Calculated properties

| compound | system | method | remark | quadrupole coupling C_Q of ¹⁷O [MHz] | field-gradient asymmetry η |
|---|---|---|---|---|---|
| amorphous InGaZnO4 (cooled at 270 K/ps) | O atom (bonded to 2 In and 1 Ga at 1.82 to 2.09 Å), defect-free, quenched sample 8 | DFT (r2SCAN) | such values missed their lab check; a learned potential made the glass | 5.70 | 0.72 |